[PBEsol ΔSCF on r2SCAN+rVV10 geometries] clean Pt(111), surface Pt atom (bonded to 9 Pt, and to C and O of the adsorbate; 0.4 Å above the adsorbate-free surface's top heavy atom) beside the adsorbed product of the step OMe* → O* + CH3* (earlier: OMe is adsorbed alone), surface coverage 0.94 nm⁻² (remark: the program warned about the relaxation's electronic state; the product may have lower forms): Pt 4f7/2 core-level binding energy relative to EF (calibrated against one experimental peak) = 71.64 eV, Pt 4f7/2 relative binding energy (substrate line set to zero) = 0.58 eV